L12 Pt3Ag (space group Pm-3m), Fe substituting for Pt, 1 in 24
functional: DFT-r2SCAN
DOS near EF (about ±0.4 eV): 0.774 states/eV per atom
spin polarization around the Fermi energy: 0.62 %
total spin magnetic moment of the cell: 4.865 μB
maximum local spin moment: 3.525 μB